DFT-r2SCAN gives a (110)-oriented surface of cubic Mg2AuAg (space group Fm-3m, cubic) (4.6 Å thick layer) (remark: doubtful) a N(E) within ~0.2 eV of E_F of 0.532 states/eV per atom.
DFT-r2SCAN gives the (110) surface of MoRh (space group P4/mmm) (11.5 Å film) a N(E) within ~0.2 eV of E_F of 0.823 states/eV per atom.
DFT-PBEsol predicts that a (100)-oriented surface of tetragonal NbNi2Al5 (space group I4/mmm, tetragonal) (9.8 Å thick layer) (remark: doubtful) has a N(E) within ~0.2 eV of E_F of 0.365 states/eV per atom.
DFT-HSE06 gives monoclinic Hf2CoNi6 (space group C2/m, monoclinic) a N(E) within ~0.2 eV of E_F of 0.342 states/eV per atom, a spin polarisation near the Fermi level of -0.72 % and a maximum local spin moment of 1.897 μB.